DFT results

Formula	Symmetry	Method	Volume [Å³/atom]
Os2Ta7B4	Immm	PBE	13